Simulation summary

- NbTaIn₂O₈ (C2, No. 5): r2SCAN excess enthalpy over a mechanical mixture of C2 InTaO₄ and C2 InNbO₄ 0.570 meV atom⁻¹